DFT results

Calculations on Ti2IrGa [Cmmm] with DFT-r2SCAN yield a Ga 4p orbital occupancy per atom of 2.6 and a gallium 4p band centre (filled states only, Fermi level at zero) of -3.22 eV.

Calculations on PdAu2Sn4 [R-3m] with DFT-r2SCAN yield a mean Pd Bader volume of 19.9 Å³, a mean Au Bader volume of 24.6 Å³ and a mean Sn Bader volume of 22.9 Å³.

Calculations on SrCaMnTiO6 [Pma2] with r²SCAN+U yield a Sr-site Vzz of -2.55 ×10²¹ V/m², an EFG asymmetry (Sr) of 0.95, a modulus of the strontium nuclear quadrupole coupling e²Qq/h of 18.8 MHz, a max. NQR freq. (Sr) of 2.89 MHz, a Ca-site Vzz of -1.66 ×10²¹ V/m² and an EFG asymmetry (Ca) of 0.29.

With r²SCAN+U shifted to the HSE06 gap, we obtain for LiBiCoF6 [P-31c] a photon energy hν at the 1 per micron onset of direct absorption of 5.53 eV, a theoretical absorption onset energy minus bandgap of 0.51 eV, a photon energy hν at the 10 per micron onset of direct absorption of 6.34 eV, an optical absorption coefficient for vertical transitions at a wavelength of 589 nm of 0.00 per μm and a theoretical maximum power conversion efficiency of a 0.5 μm thick solar cell from direct absorption of 0.0 %.

With r²SCAN+rVV10, we obtain for RbLi2ScSb2 [P-3m1] a valence-band hole effective mass within the ab plane of 1.4 m0 and an effective mass of holes in the c direction of 0.19 m0.

With DFT-r2SCAN, we obtain for Ba2Ni2Al [C2/c] a mean Bader charge on barium atoms of 1.05 e, a mean Bader charge on nickel atoms of -1.43 e and a mean Bader charge on aluminum atoms of 0.75 e.

With DFT-r2SCAN, we obtain for ScPt2Al [Pmmm] a modulus of the aluminum nuclear quadrupole coupling e²Qq/h of 0.526 MHz and a max. NQR freq. (Al) of 0.144 MHz.

With DFT-r2SCAN, we obtain for VNiRuRh [Pmmm] a net magnetization of 0.00 μ_B/atom.

With DFT-r2SCAN, we obtain for La2RuZnC [P4/mmm] a modulus of the ruthenium nuclear quadrupole coupling e²Qq/h of 307 MHz, a max. NQR freq. (Ru) of 92.2 MHz, a Zn-site Vzz of -2.27 ×10²¹ V/m², an EFG asymmetry (Zn) of 0.00, a modulus of the zinc nuclear quadrupole coupling e²Qq/h of 6.70 MHz and a max. NQR freq. (Zn) of 2.01 MHz.

With DFT-r2SCAN, we obtain for CaPtP [I41md] a R(450 nm) of 37 %, a R(550 nm) of 45 %, a R(633 nm) of 39 % and a R(650 nm) of 38 %.

With r²SCAN with spin–orbit coupling, we obtain for C5H5N5O [P21/c] an electronic band gap at the r2SCAN+SOC level of 3.55 eV.

Calculations on phosphorus(V) bromide [Pbcm] with r²SCAN+rVV10 yield a ratio of bulk to shear moduli (K/G) of 2.49, a longitudinal speed of sound of 2.10 km s⁻¹, a transverse sound velocity of 1.08 km s⁻¹, a Debye sound velocity vD of 1.21 km s⁻¹, a Debye temperature TD of 112 K and a κL,min of 0.23 W/m-K.

With DFT-r2SCAN, we obtain for La2Co3RuSi4 [P-4m2] a ΔEf of -0.72 eV/atom.

Calculations on Ba3Pd4As4 [C2/m] with DFT-r2SCAN yield a real part ε1 of the complex permittivity for 633 nm light of 1.5 and an Im(ε) at 633 nm of 7.6.

Calculations on Rb2HgPuCl6 [P-1] with r²SCAN+rVV10 shifted to the HSE06 gap yield a theoretical absorption onset energy minus bandgap of 0.08 eV, a photon energy hν at the 10 per micron onset of direct absorption of 1.42 eV, an optical absorption coefficient for vertical transitions at a wavelength of 589 nm of 0.32 per μm and a theoretical maximum power conversion efficiency of a 0.5 μm thick solar cell from direct absorption of 25.2 %.

With DFT-r2SCAN, we obtain for CaGaSn [P3m1] an average volume per atom of 26.1 A^3/atom.